Calculated properties

Task: estimate the r2SCAN result for NdIrSi$_{3}$ in I4mm, No. 107 (remark: 4f levels left out).
Answer: calculated band gap 0.00 eV